DFT results

Si(100)-(2×1), with one H on each dimer atom, reaction Si-H* + AlMe2(OiPr) → Si-AlMe(OiPr)* + CH4 (ligand exchange on a hydrogen-ended surface), 1.18 nm² cell by transition-state theory on ωB97M-V//r2SCAN+rVV10 (remark: not checked against measurements) -> log10 k_ads→TS (k in s⁻¹) at 100 °C -7.0, log10 k_ads→TS (k in s⁻¹) at 200 °C -2.8, log10 k_ads→TS (k in s⁻¹) at 300 °C -0.1, log10 k_ads→TS (k in s⁻¹) at 400 °C 1.8